Computed values

When interstitial Ne (Ne$_{\mathrm{i}}$) in Ga$_3$Co$_7$ (C2/m, #12) is calculated with DFT-r2SCAN, the interstitial neon binding energy is -7.37 eV, the volume change on inserting one Ne atom is 21.1 Å³ and the Δμ$_{tot}$ of the cell upon incorporation of a single Ne atom is 1.01 μ_B.